Ca2Ta2O7 (P21/c)
functional: r2SCAN meta-GGA
rigidity modulus: 30 GPa
tensile modulus: 81 GPa

Hg$_2$Sn$_3$S$_8$ (C2/m), (100) slab
functional: r2SCAN+rVV10
specific surface energy: 0.18 J/m^2